When Ba5As3 (P63/mcm) is calculated with r²SCAN, the lattice constant a is 9.507 Å, the lattice constant c is 7.751 Å, the density is 4.988 g/cm³, the mean distance to the nearest neighbour is 3.339 Å and the mean distance from As to its 7 nearest neighbours is 3.418 Å.
When the (100) surface of Mn4Co3Ni (I4/mmm, #139) (4.0 Å thick) is calculated with HSE06 (remark: doubtful), the work function is 3.88 eV.
We ran PBEsol on the (110) surface of InNiBi (F-43m) (6.7 Å film) and found that its surface energy is 0.70 J/m².
We ran HSE12 on Zr3TiO8 (P-43m, #215) and found that its computed widest gap near the Fermi level is 5.799 eV and its computed gap between filled and empty levels is 5.799 eV.
We ran vdW-DF3-opt1 on Ta3In2Se6 (R32, #155) and found that its density of states within about 0.4 eV of the Fermi level is 0.332 states/eV per atom.
When Sc6ZnBi2 (P-62m) is calculated with LDA, the density of states within about 0.2 eV of the Fermi level is 1.616 states/eV per atom.
When RbO2F2 (C2/m, #12) is calculated with PBEsol, the volume is 20.4 Å³ per atom.
We ran PBEsol on Cu4Bi4Hf2O8SeS3 (Amm2) and found that its energy of formation is -1.46 eV per atom.